Simulation summary

Tl2HgGeTe4 [I-42m], (001) facet, film thickness 10.5 Å / PET-OMAD-S (machine-learned potential) / surface energy: 0.49 J/m2
Ba3ScAlBi4 [Cm] / DFT (r2SCAN) / hole mass (harmonic mean over directions): 0.453 m_e / energy of mixing from Ba3Sc2Bi4 and Ba3Al2Bi4 in the C2/m structure: -21.86 meV/atom